First-principles data

## LiLaV2O7 [#119]
DFT (r2SCAN) results
average volume per atom: 12 Å3/atom

## ordered NbAs0.125P0.875 [#5]
DFT (PBE) results
shortest Nb–neighbor distance in the first coordination shell: 2.522 Å
maximum distance from Nb to its first-shell neighbors: 2.604 Å